First-principles data

optB88-vdW on rev-vdW-DF2 geometries gives an ordered monolayer of the amine C12H27N (R-NH2 → RNH2*, R = dodecyl) on Rh(111) (clean surface) (remark: this kind of calculation missed its lab check) a most stable coverage by energy per molecule (among 4.02, 4.6 and 5.36) of 4.02 molecules/nm². r²SCAN+rVV10 on rev-vdW-DF2 geometries predicts that an ordered monolayer of the phosphonic acid C18H39O3P (R-PO(OH)2 → RPO3* + H2, R = octadecyl) on Pt(111) (clean surface) (remark: this kind of calculation missed its lab check) has a most stable coverage by energy per molecule (among 3.75, 4.28 and 5) of 4.28 molecules/nm². BEEF-vdW on rev-vdW-DF2 geometries gives an ordered monolayer of the carboxylic acid C11H5F17O2 (R-COOH → RCOO* + ½ H2, R = 1H,1H,2H,2H-perfluorodecyl) on Ti(0001) (clean surface) (remark: this kind of calculation missed its lab check; r2SCAN+rVV10's magnetism here may be an artefact; at one density or more, a carboxylate has bent over, and binds through its carbon too; at one density or more, without spin, though the layer may be magnetic) a most stable coverage by energy per molecule (among 2.25, 2.69 and 3.37) of 3.37 molecules/nm². rev-vdW-DF2 gives an ordered monolayer of the amine C12H27N (R-NH2 → RNH2*, R = dodecyl) on unfunctionalized GaN(10-10) (remark: this kind of calculation missed its lab check; at one density or more, protons moved, so the layer isn't quite the equation's product) a most stable coverage by energy per molecule (among 2.43, 3.04 and 4.06) of 3.04 molecules/nm². rev-vdW-DF2 predicts that an ordered monolayer of the sulfonic acid C18H38O3S (R-SO3H → RSO3* + H*, R = octadecyl, H* on a surface anion) on ZrO2(001) (monoclinic, clean surface) (remark: this kind of calculation missed its lab check; at one density or more, includes a rearrangement of the surface) has an energetically most favourable coverage on a per-molecule basis, of 2.48 and 3.73 of 3.73 molecules/nm². BEEF-vdW on rev-vdW-DF2 geometries predicts that an ordered monolayer of the phosphonic acid C11H26NO3P (R-PO(OH)2 → RPO3H* + ½ H2, R = 11-aminoundecyl) on Co(0001) (clean surface) (remark: this kind of calculation missed its lab check) has a most stable coverage by energy per molecule (among 3.17, 3.81 and 4.76) of 4.76 molecules/nm². BEEF-vdW on rev-vdW-DF2 geometries predicts that an ordered monolayer of the thiol C11H25NS (R-SH → RS* + H*, R = 11-aminoundecyl, H* on a surface anion) on clean rutile TiO2 (110) surface (remark: this kind of calculation missed its lab check; sensitive to the slab's thickness; at one density or more, not every molecule is bonded to the surface; at one density or more, protons moved, so the layer isn't quite the equation's product) has a most stable coverage by energy per molecule (among 2.61, 3.49 and 5.23) of 2.61 molecules/nm². optB88-vdW on rev-vdW-DF2 geometries gives an ordered monolayer of the phosphonic acid C6H7O3P (R-PO(OH)2 → RPO3H* + ½ H2, R = phenyl) on bare CoSi2(111), ending in a Si-Co-Si trilayer (remark: this kind of calculation missed its lab check; at one density or more, a proton has passed between the heads, so the equation gives their average form; at one density or more, includes a rearrangement of the surface) an energetically most favourable coverage on a per-molecule basis, of 3.28 and 4.1 of 4.10 molecules/nm².